{"formula": "Hg5BeSe2Te4", "sg": "P3m1", "xc": "HSE", "remark": "doubtful: it includes the strain energy of another functional's geometry", "formation energy [eV per atom]": -0.28}
{"formula": "Pd₄ZnCuAl₂", "sg": "No. 65", "xc": "DFT-LDA", "remark": "doubtful: it includes the strain energy of another functional's geometry", "formation energy [eV per atom]": -0.70}
{"formula": "TaHf4VC3", "sg": "P3m1", "xc": "GGA-PBEsol", "formation energy [eV per atom]": -0.57}
{"formula": "TaNb₂C₂", "sg": "No. 71", "xc": "r²SCAN", "formation energy [eV per atom]": -0.69}
{"formula": "ScAl2N3", "sg": "I-4m2", "xc": "DFT-LDA", "remark": "doubtful: it includes the strain energy of another functional's geometry", "formation energy [eV per atom]": -1.74}
{"formula": "Sr₂Zn₂In₂GaPb₃", "sg": "No. 5", "xc": "r2SCAN+rVV10", "formation energy [eV per atom]": -0.31}
{"formula": "PbCO₂Cl", "sg": "No. 12", "xc": "r2SCAN+rVV10", "formation energy [eV per atom]": -1.40}
{"formula": "ordered Ta₁.₅Nb₀.₅C", "sg": "No. 6", "xc": "r²SCAN", "formation energy [eV per atom]": -0.71}
{"formula": "Mg2Cd2Te3S", "sg": "Cm", "xc": "HSE", "formation energy [eV per atom]": -0.90}
{"formula": "BeHg4Se5", "sg": "I-4", "xc": "r²SCAN", "formation energy [eV per atom]": -0.37}
{"formula": "LaAlSi", "sg": "No. 109", "xc": "GGA-PBEsol", "formation energy [eV per atom]": -0.70}
{"formula": "MoPdGe", "sg": "No. 189", "xc": "r2SCAN+SOC", "formation energy [eV per atom]": -0.09}
{"formula": "Hf₂Zr₃TaCu₂", "sg": "No. 107", "xc": "r²SCAN", "formation energy [eV per atom]": -0.01}
{"formula": "InCdBiBr6", "sg": "P312", "xc": "r²SCAN", "formation energy [eV per atom]": -1.01}
{"formula": "NaLiH₄O₂BrI", "sg": "No. 6", "xc": "GGA-PBEsol", "formation energy [eV per atom]": -1.28}
{"formula": "Li₃AgTe", "sg": "No. 176", "xc": "SOGGA", "formation energy [eV per atom]": -0.40}
{"formula": "PdGa₂", "sg": "No. 225", "xc": "HSE", "remark": "doubtful: it includes the strain energy of another functional's geometry", "formation energy [eV per atom]": -0.53}
{"formula": "fergusonite YNbO4", "sg": "C2/c", "xc": "GGA-PBEsol", "formation energy [eV per atom]": -3.25}
{"formula": "Au₃Cd₂", "sg": "No. 139", "xc": "DFT-LDA", "remark": "doubtful: it includes the strain energy of another functional's geometry", "formation energy [eV per atom]": -0.12}
{"formula": "RbZnSb", "sg": "No. 187", "xc": "r²SCAN", "formation energy [eV per atom]": -0.50}
{"formula": "Cd₄HgSeTe₄", "sg": "No. 82", "xc": "WC", "remark": "doubtful: it includes the strain energy of another functional's geometry", "formation energy [eV per atom]": -0.32}
{"formula": "Cs₂CaICl₃", "sg": "No. 71", "xc": "GGA-PBEsol", "formation energy [eV per atom]": -2.09}
{"formula": "CaBeSe₂", "sg": "No. 122", "xc": "rSCAN", "remark": "doubtful: it includes the strain energy of another functional's geometry", "formation energy [eV per atom]": -1.43}
{"formula": "Ti₃Zn₂Ga", "sg": "No. 123", "xc": "r2SCAN+SOC", "formation energy [eV per atom]": -0.33}
{"formula": "TlCu₃S₂", "sg": "No. 12", "xc": "PET-OMat-S (machine-learned potential)", "formation energy [eV per atom]": -0.23, "lab value": "formation enthalpy = -159.2 kJ/mol (298 K, EMF)"}
{"formula": "Li₂InAlTe₄", "sg": "No. 82", "xc": "GGA-PBEsol", "formation energy [eV per atom]": -0.62}
{"formula": "BS", "sg": "No. 225", "xc": "HSE", "remark": "doubtful: it includes the strain energy of another functional's geometry", "formation energy [eV per atom]": 0.91}
{"formula": "CdHg₂Te₃", "sg": "No. 156", "xc": "GGA-PBEsol", "formation energy [eV per atom]": -0.22}
{"formula": "Cd₅HgSe₆", "sg": "No. 157", "xc": "mBEEF", "remark": "doubtful: it includes the strain energy of another functional's geometry", "formation energy [eV per atom]": -0.60}
{"formula": "Sr₂AuN", "sg": "No. 166", "xc": "r²SCAN", "formation energy [eV per atom]": -0.77}
{"formula": "CoPtSi₂", "sg": "No. 26", "xc": "r²SCAN", "formation energy [eV per atom]": -0.59}
{"formula": "LiNbO3-type MgTiO₃", "sg": "No. 161", "xc": "WC", "remark": "doubtful: it includes the strain energy of another functional's geometry", "formation energy [eV per atom]": -3.12, "lab value": "MgTiO3 (geikielite, rhombohedral, R-3): formation enthalpy = -3.2601 eV/atom (298 K)"}